Calculated properties

At the r²SCAN+rVV10 level, one Re atom on free-standing monolayer 1H-MoS2 with Re in place of one Mo (at the transition state for passing through) shows a shortest Re-Re distance of 2.41 Å and a deformation energy of the sheet of 6.66 eV.